r²SCAN+rVV10 run on ZnSb2F8 (space group C2/m, #12) finished: E_f = -2.52 eV per atom